Calculated properties

Within r2SCAN + harmonic transition-state theory, regular Zn–O bond near the interface between amorphous InGa$_{3}$Zn$_{2}$O$_{8}$ and amorphous HfO$_{2}$ on top of it (0.2 Å into the amorphous InGa3Zn2O8 from interface 2, total charge 0, reaction: Zn-O + H2 → Zn-H + H-O) (remark: one path at one site in one model; only H's modes are counted; no tunnelling; not checked against measurements) is found to have a kinetic isotope effect on the reverse rate, hydrogen over deuterium (at 125 °C) of 2.8 and a kinetic isotope effect on the reverse rate, hydrogen over deuterium (at 400 °C) of 2.0.